Q: What does DFT-PBEsol give for the band of the symmetric C-H stretch of CH2 bonded to C and O (3 modes per cell) at the reacting site after the step O-H* + Hf(OEt)4 → O-Hf(OEt)3* + EtOH on OH-terminated α-cristobalite SiO₂(101) with 4.9 single Si-OH groups per nm² (computational cell 1.6 nm² in area) (remark: the product may have lower forms)?
A: The mean bond length ⟨r⟩ of the stretching bonds is 1.109 Å.